| Formula | Space group | Functional | Remark | Result |
|---|---|---|---|---|
| Cu3PS4 | Pmn21 | r²SCAN | signs depend on the cell's orientation | piezoelectric coefficient e15 -0.01 C m⁻²; piezoelectric coefficient e24 0.05 C m⁻²; piezoelectric coefficient e31 0.10 C m⁻²; piezoelectric coefficient e32 0.11 C m⁻²; piezoelectric coefficient e33 -0.23 C m⁻² |
| Na2C2O4N8·3H2O | C2 | r²SCAN | signs depend on the cell's orientation | piezoelectric coefficient e34 0.05 C m⁻²; piezoelectric coefficient e36 0.02 C m⁻² |
| FeCO5 | P1 | r2SCAN+U+rVV10 and HSE06 | signs depend on the cell's orientation | piezoelectric coefficient e21 0.44 C m⁻²; piezoelectric coefficient e22 0.87 C m⁻²; piezoelectric coefficient e23 -0.22 C m⁻²; piezoelectric coefficient e24 0.02 C m⁻²; piezoelectric coefficient e25 0.05 C m⁻²; piezoelectric coefficient e26 -0.05 C m⁻² |
| TaMnLaSrO6 | Pc | r2SCAN+U and HSE06 | signs depend on the cell's orientation | piezoelectric coefficient e11 -0.29 C m⁻²; piezoelectric coefficient e12 -0.04 C m⁻²; piezoelectric coefficient e13 -0.08 C m⁻²; piezoelectric coefficient e15 0.18 C m⁻²; piezoelectric coefficient e24 -0.33 C m⁻²; piezoelectric coefficient e26 -0.16 C m⁻² |
| SrGe4O9 | P321 | r²SCAN | signs depend on the cell's orientation | piezoelectric coefficient e11 -0.01 C m⁻²; piezoelectric coefficient e14 -0.09 C m⁻² |
| Nb4MgO10 | P1 | r²SCAN | signs depend on the cell's orientation | piezoelectric coefficient e21 -0.28 C m⁻²; piezoelectric coefficient e22 -0.39 C m⁻²; piezoelectric coefficient e23 -0.66 C m⁻²; piezoelectric coefficient e24 0.22 C m⁻²; piezoelectric coefficient e25 -0.09 C m⁻²; piezoelectric coefficient e26 -0.01 C m⁻² |
| MoTa12O33 | C2 | r²SCAN | signs depend on the cell's orientation | piezoelectric coefficient e14 -0.03 C m⁻²; piezoelectric coefficient e16 -0.01 C m⁻²; piezoelectric coefficient e21 -0.04 C m⁻²; piezoelectric coefficient e22 0.00 C m⁻²; piezoelectric coefficient e23 0.06 C m⁻²; piezoelectric coefficient e25 0.01 C m⁻² |
| NiGeO2 | P1 | r2SCAN+U and HSE06 | signs depend on the cell's orientation | piezoelectric coefficient e31 -0.52 C m⁻²; piezoelectric coefficient e32 -1.74 C m⁻²; piezoelectric coefficient e33 -1.72 C m⁻²; piezoelectric coefficient e34 -0.61 C m⁻²; piezoelectric coefficient e35 -0.60 C m⁻²; piezoelectric coefficient e36 -0.03 C m⁻² |
| NaH6TeO6F | R3 | r2SCAN+rVV10 and r2SCAN | signs depend on the cell's orientation | piezoelectric coefficient e11 -0.09 C m⁻²; piezoelectric coefficient e14 0.03 C m⁻²; piezoelectric coefficient e15 -0.01 C m⁻²; piezoelectric coefficient e22 -0.03 C m⁻²; piezoelectric coefficient e31 0.30 C m⁻²; piezoelectric coefficient e33 0.71 C m⁻² |
| Al2Zn3Te6 | R3 | r2SCAN+rVV10 and r2SCAN | signs depend on the cell's orientation | piezoelectric coefficient e11 0.05 C m⁻²; piezoelectric coefficient e14 0.02 C m⁻²; piezoelectric coefficient e15 -0.04 C m⁻²; piezoelectric coefficient e22 0.00 C m⁻²; piezoelectric coefficient e31 -0.06 C m⁻²; piezoelectric coefficient e33 -0.06 C m⁻² |
| ordered CuAlTe1.5S0.5 | C2 | r2SCAN+rVV10 and r2SCAN | signs depend on the cell's orientation | piezoelectric coefficient e14 -0.03 C m⁻²; piezoelectric coefficient e16 0.02 C m⁻²; piezoelectric coefficient e21 0.03 C m⁻²; piezoelectric coefficient e22 0.08 C m⁻²; piezoelectric coefficient e23 0.06 C m⁻²; piezoelectric coefficient e25 -0.02 C m⁻² |
| VLi3O4 | Pmn21 | r²SCAN | signs depend on the cell's orientation | piezoelectric coefficient e15 0.15 C m⁻²; piezoelectric coefficient e24 0.18 C m⁻²; piezoelectric coefficient e31 0.33 C m⁻²; piezoelectric coefficient e32 0.29 C m⁻²; piezoelectric coefficient e33 -0.72 C m⁻² |
| ordered Mg0.4Zn0.6Se0.2S0.8 | I-4m2 | r²SCAN | signs depend on the cell's orientation | piezoelectric coefficient e15 -0.25 C m⁻²; piezoelectric coefficient e31 -0.14 C m⁻² |
| BaSrSi4O4N4 | P1 | r²SCAN | signs depend on the cell's orientation | piezoelectric coefficient e21 -0.02 C m⁻²; piezoelectric coefficient e22 0.15 C m⁻²; piezoelectric coefficient e23 0.09 C m⁻²; piezoelectric coefficient e24 0.01 C m⁻²; piezoelectric coefficient e25 -0.01 C m⁻²; piezoelectric coefficient e26 -0.16 C m⁻² |
| Mg4P6N12Te | I-43m | r²SCAN | signs depend on the cell's orientation | piezoelectric coefficient e14 0.35 C m⁻² |
| VCu3Se2S2 | Cmm2 | r²SCAN | signs depend on the cell's orientation | piezoelectric coefficient e15 0.10 C m⁻²; piezoelectric coefficient e24 -0.14 C m⁻²; piezoelectric coefficient e31 0.08 C m⁻²; piezoelectric coefficient e32 -0.13 C m⁻²; piezoelectric coefficient e33 0.02 C m⁻² |